DFT results

## In2GaB6 (R-3m)
r2SCAN results
remark: without LO-TO splitting
highest-frequency Γ mode without LO–TO splitting: 767 1/cm

## rhombohedral InZnPtBa (R3m, rhombohedral)
r2SCAN results
remark: without LO-TO splitting
highest-frequency Γ mode without LO–TO splitting: 183 1/cm